Formula	Symmetry	Functional	Remark	Energy of mixing from BAl4PSb4 and BAl4PAs4 in the R3m structure [meV/atom]
B$_{2}$Al$_{8}$P$_{2}$SbAs$_{7}$	Pm, No. 6	LDA	doubtful: it includes the strain energy of another functional's geometry	26.28
BAl$_{4}$PSb$_{2}$As$_{2}$	Pm, No. 6	HSE06	doubtful: it includes the strain energy of another functional's geometry	25.08